Simulation summary

crystal, system, method, remark, ruthenium 3d5/2 core-electron binding energy shift (ΔCEBE) from the same level in the substrate [eV], "Ru 3d5/2 XPS shift due to initial-state effects, measured from the substrate's own peak [eV]", relaxation contribution to the Ru 3d5/2 chemical shift with respect to the substrate peak [eV]
"bare, unpassivated (110) RuAl", "surface Ru atom (bonded to H, 6 Al and 4 Ru; level with the adsorbate-free surface's top heavy atom; one of 2 alike) beside reacted Pt(MeCp)Me3 (split into C8H12Pt (on Al and Ru), CH3 (on Al and Ru) and H (on Ru)), coverage 1.00 per nm²", r²SCAN ΔSCF on r²SCAN+rVV10 geometries, "its lab check passed, but had no case like this; other products may be lower", -0.11, -0.08, -0.03